amorphous Ga-Zn oxide (Ga:Zn = 5:1), Ga atom (bonded to 4 O; 3.82 Å from the defect) at an O vacancy holding two H (charge 0; as two H on metals; the missing O was bonded to 3 Ga; nearest metals Ga at 1.7 Å, Ga at 1.9 Å, Ga at 2.3 Å, Ga at 3.3 Å and Ga at 3.4 Å) | DFT (r2SCAN) (remark: such values missed their lab check; a learned potential made the glass) | quadrupole coupling C_Q of ⁷¹Ga 14.7 MHz | field-gradient asymmetry η 0.46
a-In-Ga-O (cation ratio In:Ga = 1:1), Ga atom (bonded to 4 O; to 5 O without the defect; 3.49 Å from the defect) at interstitial H (charge -1; as a hydroxyl; nearest metals Ga at 2.6 Å, In at 2.6 Å, In at 2.6 Å, Ga at 3.1 Å and In at 3.2 Å) | LAK on r2SCAN geometries (remark: such values missed their lab check; a learned potential made the glass; it may ionize in a larger cell; metals trap two of the electrons, and in HSE06 such forms are almost never as stable as charge +1; includes a lasting rearrangement of the glass) | quadrupole coupling C_Q of ⁷¹Ga -21.6 MHz
amorphous Ga-Zn oxide (Ga:Zn = 1:2), Ga atom (bonded to 4 O; 2.50 Å from the defect) at interstitial H (charge -1; as H on metal; nearest metals Zn at 1.6 Å, Zn at 1.7 Å, Ga at 2.5 Å, Zn at 2.9 Å and Zn at 2.9 Å) | HSE06 on r2SCAN geometries (remark: such values missed their lab check; a learned potential made the glass; usually not the lowest form at this charge; includes a lasting rearrangement of the glass) | quadrupole coupling C_Q of ⁷¹Ga 12.2 MHz
a-Ga-Zn-O (cation ratio Ga:Zn = 2:1), Ga atom (bonded to 5 O; to 4 O without the defect; 3.13 Å from the defect) at an O vacancy (charge +2; the missing O was bonded to 2 Ga and 1 Zn; nearest metals Ga at 2.3 Å, Zn at 2.3 Å, Ga at 2.4 Å, Ga at 3.1 Å and Ga at 3.4 Å) | LAK on r2SCAN geometries (remark: such values missed their lab check; a learned potential made the glass) | quadrupole coupling C_Q of ⁷¹Ga -15.6 MHz
reduced-density amorphous InGaZnO4 (ρ = 5.24 g cm⁻³), Ga atom (bonded to 4 O; 2.79 Å from the defect) at an O vacancy with one H 4.2 Å away (charge -1; as H on metal; the missing O was bonded to 2 In and 1 Zn; the metals nearest to the vacant site are In at 1.6 Å, In at 1.8 Å, Zn at 2.2 Å, Zn at 2.6 Å and In at 3.4 Å) | LAK on r2SCAN geometries (remark: such values missed their lab check; a learned potential made the glass; metals trap two of the electrons, and in HSE06 such forms are almost never as stable as charge +1) | quadrupole coupling C_Q of ⁷¹Ga 20.6 MHz
a-In-Ga-O (cation ratio In:Ga = 1:2), Ga atom (neighbours O at 1.83, 1.96, 2.05 and 2.07 Å; H at 1.68 Å; nearest metal Ga at 2.94 Å; 1.68 Å from the defect) at an O vacancy holding two H (charge 0; as two H on metals; the missing O was bonded to 1 In and 2 Ga; nearest metals Ga at 2.0 Å, Ga at 2.2 Å, In at 2.3 Å, Ga at 2.8 Å and Ga at 3.5 Å) | LAK on r2SCAN geometries (remark: such values missed their lab check; a learned potential made the glass) | quadrupole coupling C_Q of ⁷¹Ga 25.4 MHz | field-gradient asymmetry η 0.57
a-In-Ga-O (cation ratio In:Ga = 1:5), Ga atom (bonded to 4 O; to 5 O without the defect; 2.01 Å from the defect) at an O vacancy (charge +2; the missing O was bonded to 1 In and 2 Ga; nearest metals In at 1.9 Å, Ga at 2.0 Å, Ga at 2.6 Å, Ga at 2.7 Å and In at 3.3 Å) | HSE06 on r2SCAN geometries (remark: such values missed their lab check; a learned potential made the glass; includes a lasting rearrangement of the glass) | quadrupole coupling C_Q of ⁷¹Ga -9.3 MHz
a-In-Ga-O (cation ratio In:Ga = 2:1), Ga atom (bonded to 4 O; 2.32 Å from the defect) at interstitial H (charge -1; as H on metal; nearest metals In at 1.9 Å, In at 1.9 Å, Ga at 2.3 Å, In at 3.2 Å and Ga at 3.3 Å) | LAK on r2SCAN geometries (remark: such values missed their lab check; a learned potential made the glass; usually not the lowest form at this charge; the sign means little, as η is near 1) | quadrupole coupling C_Q of ⁷¹Ga 13.3 MHz
amorphous multicomponent oxide with In, Ga and Zn cations in a mole ratio of 3:1:1, Ga atom (bonded to 4 O; to 6 O without the defect; 2.65 Å from the defect) at interstitial H (charge -1; as a hydroxyl; nearest metals Ga at 2.5 Å, In at 2.6 Å, In at 2.6 Å, Ga at 2.6 Å and In at 3.1 Å) | LAK on r2SCAN geometries (remark: such values missed their lab check; a learned potential made the glass; metals trap two of the electrons, and in HSE06 such forms are almost never as stable as charge +1) | quadrupole coupling C_Q of ⁷¹Ga -8.5 MHz
amorphous multicomponent oxide with In, Ga and Zn cations in a mole ratio of 2:3:1, Ga atom (bonded to 4 O; to 5 O without the defect; 2.41 Å from the defect) at an O vacancy (charge 0; the missing O was bonded to 1 In and 2 Ga; nearest metals Ga at 1.5 Å, In at 1.9 Å, Ga at 2.4 Å, Ga at 3.3 Å and Ga at 3.7 Å) | HSE06 on r2SCAN geometries (remark: such values missed their lab check; a learned potential made the glass) | quadrupole coupling C_Q of ⁷¹Ga -19.6 MHz
amorphous Ga2O3, Ga atom (bonded to 5 O at 1.87 to 1.99 Å), defect-free, melt-quenched sample 5 | HSE06 on r2SCAN geometries (remark: such values missed their lab check; a learned potential made the glass) | quadrupole coupling C_Q of ⁷¹Ga -8.0 MHz
amorphous In-Ga-Zn oxide (In:Ga:Zn = 1:4:1), Ga atom (neighbours O at 1.89, 1.93, 2.02 and 2.05 Å; H at 1.56 Å; nearest metal Ga at 3.01 Å; 1.56 Å from the defect) at interstitial H (charge -1; as H on metal; nearest metals Ga at 1.6 Å, Zn at 2.7 Å, Ga at 3.1 Å, Ga at 3.2 Å and Zn at 3.3 Å) | DFT (r2SCAN) (remark: such values missed their lab check; a learned potential made the glass; usually not the lowest form at this charge) | quadrupole coupling C_Q of ⁷¹Ga -31.6 MHz | field-gradient asymmetry η 0.17
amorphous multicomponent oxide with In, Ga and Zn cations in a mole ratio of 3:2:1, Ga atom (bonded to 4 O; 2.57 Å from the defect) at interstitial H (charge -1; as a hydroxyl; nearest metals Ga at 2.6 Å, Ga at 2.6 Å, In at 2.6 Å, Ga at 2.6 Å and In at 2.7 Å) | DFT (r2SCAN) (remark: such values missed their lab check; a learned potential made the glass; it may ionize in a larger cell; metals trap two of the electrons, and in HSE06 such forms are almost never as stable as charge +1) | quadrupole coupling C_Q of ⁷¹Ga 13.4 MHz | field-gradient asymmetry η 0.65
amorphous multicomponent oxide with In, Ga and Zn cations in a mole ratio of 1:2:1, Ga atom (bonded to 5 O at 1.83 to 2.05 Å), defect-free, melt-quenched sample 5 | DFT (r2SCAN) (remark: such values missed their lab check; a learned potential made the glass) | quadrupole coupling C_Q of ⁷¹Ga -20.5 MHz | field-gradient asymmetry η 0.41
a-In-Ga-O (cation ratio In:Ga = 3:1), Ga atom (bonded to 5 O; 3.76 Å from the defect) at an O vacancy (charge 0; the missing O was bonded to 3 In and 1 Ga; nearest metals In at 1.8 Å, In at 2.0 Å, Ga at 2.1 Å, In at 2.7 Å and Ga at 3.7 Å) | DFT (r2SCAN) (remark: such values missed their lab check; a learned potential made the glass; it may ionize in a larger cell) | quadrupole coupling C_Q of ⁷¹Ga 9.0 MHz | field-gradient asymmetry η 0.03
amorphous multicomponent oxide with In, Ga and Zn cations in a mole ratio of 1:3:6, Ga atom (bonded to 4 O at 1.82 to 1.92 Å), defect-free, melt-quenched sample 7 | HSE06 on r2SCAN geometries (remark: such values missed their lab check; a learned potential made the glass) | quadrupole coupling C_Q of ⁷¹Ga 17.2 MHz
amorphous multicomponent oxide with In, Ga and Zn cations in a mole ratio of 1:1:2, Ga atom (bonded to 4 O at 1.82 to 1.88 Å), defect-free, melt-quenched sample 8 | HSE06 on r2SCAN geometries (remark: such values missed their lab check; a learned potential made the glass) | quadrupole coupling C_Q of ⁷¹Ga -18.0 MHz
amorphous In-Ga-Zn oxide (In:Ga:Zn = 5:1:6), Ga atom (bonded to 4 O; 2.95 Å from the defect) at interstitial H (charge -1; as a hydroxyl; nearest metals Zn at 2.3 Å, Zn at 2.4 Å, Zn at 2.5 Å, In at 2.9 Å and Zn at 2.9 Å) | DFT (r2SCAN) (remark: such values missed their lab check; a learned potential made the glass; it may ionize in a larger cell; metals trap two of the electrons, and in HSE06 such forms are almost never as stable as charge +1; includes a lasting rearrangement of the glass) | quadrupole coupling C_Q of ⁷¹Ga -8.6 MHz | field-gradient asymmetry η 0.74
amorphous Ga-Zn oxide (Ga:Zn = 1:1), Ga atom (bonded to 4 O; 3.76 Å from the defect) at interstitial H (charge -1; as a hydroxyl; nearest metals Zn at 2.4 Å, Zn at 2.4 Å, Zn at 2.6 Å, Zn at 2.7 Å and Zn at 3.2 Å) | LAK on r2SCAN geometries (remark: such values missed their lab check; a learned potential made the glass; metals trap two of the electrons; includes a lasting rearrangement of the glass) | quadrupole coupling C_Q of ⁷¹Ga 26.8 MHz
amorphous Ga-Zn oxide (Ga:Zn = 1:5), Ga atom (bonded to 4 O; 3.27 Å from the defect) at an O vacancy holding two H (charge 0; as two H on metals; the missing O was bonded to 1 Ga and 3 Zn; nearest metals Ga at 1.8 Å, Zn at 2.0 Å, Zn at 2.7 Å, Zn at 2.8 Å and Zn at 3.1 Å) | HSE06 on r2SCAN geometries (remark: such values missed their lab check; a learned potential made the glass) | quadrupole coupling C_Q of ⁷¹Ga -18.4 MHz
amorphous multicomponent oxide with In, Ga and Zn cations in a mole ratio of 1:3:2, Ga atom (bonded to 4 O; 3.44 Å from the defect) at an O vacancy holding one H (charge +1; as H on metal; the missing O was bonded to 3 Ga; nearest metals Ga at 1.8 Å, Ga at 1.8 Å, Ga at 3.3 Å, Ga at 3.4 Å and Ga at 3.4 Å) | LAK on r2SCAN geometries (remark: such values missed their lab check; a learned potential made the glass) | quadrupole coupling C_Q of ⁷¹Ga 23.4 MHz
amorphous multicomponent oxide with In, Ga and Zn cations in a mole ratio of 4:1:1, Ga atom (with a share of the trapped electrons; neighbours O at 1.88, 1.89 and 1.90 Å; nearest metal In at 2.73 Å; 1.61 Å from the defect) at an O vacancy (charge 0; the missing O was bonded to 2 In and 1 Ga; nearest metals Ga at 1.6 Å, In at 1.8 Å, In at 2.5 Å, In at 3.3 Å and In at 3.5 Å) | LAK on r2SCAN geometries (remark: such values missed their lab check; a learned potential made the glass) | quadrupole coupling C_Q of ⁷¹Ga 10.6 MHz | field-gradient asymmetry η 0.65
amorphous multicomponent oxide with In, Ga and Zn cations in a mole ratio of 2:1:3, Ga atom (bonded to 5 O; 3.40 Å from the defect) at an O vacancy holding one H (charge -1; as H on metal; the missing O was bonded to 2 In and 2 Zn; nearest metals Zn at 1.7 Å, In at 1.8 Å, Zn at 2.0 Å, In at 2.4 Å and In at 3.5 Å) | HSE06 on r2SCAN geometries (remark: such values missed their lab check; a learned potential made the glass; it may ionize in a larger cell; metals trap two of the electrons, and in HSE06 such forms are almost never as stable as charge +1) | quadrupole coupling C_Q of ⁷¹Ga 16.9 MHz
amorphous multicomponent oxide with In, Ga and Zn cations in a mole ratio of 2:1:2, Ga atom (bonded to 5 O at 1.86 to 2.33 Å), defect-free, melt-quenched sample 5 | DFT (r2SCAN) (remark: such values missed their lab check; a learned potential made the glass; the sign means little, as η is near 1) | quadrupole coupling C_Q of ⁷¹Ga 15.4 MHz | field-gradient asymmetry η 0.93